Computed values

1. As3Se4 in C2/m: r2SCAN+rVV10 computed band gap 0.0 eV
2. Li2V3Se4 in P-3m1: DFT-HSE06 computed band gap 2.9 eV
3. NdAsSe in P21/m: DFT-HSE06 (remark: 4f levels left out) computed band gap 0.2 eV
4. CaTa2O6 in P-3: DFT-HSE06 computed band gap 5.9 eV [expt.: CaTa2O6 (phase not stated): band gap 4.0 eV]
5. Ca3Sb2 in P213: r2SCAN+rVV10 computed band gap 1.7 eV
6. Mg3TiO3N in P4/mmm: DFT-r2SCAN computed band gap 0.0 eV
7. CaMnSiS4 in Ama2: DFT-HSE06 computed band gap 3.6 eV
8. LiGaO2 in I-42d: DFT-HSE06 computed band gap 5.1 eV [expt.: LiGaO2 (orthorhombic, Pna21): band gap 5.6 eV]